{"compound": "PbMnSc", "space_group": "#194", "method": "LDA (VWN)", "remark": "doubtful: it includes the strain energy of another functional's geometry", "mixing enthalpy with respect to P63/mmc Sc2Pb and P63/mmc Mn2Pb [meV atom⁻¹]": -140.4}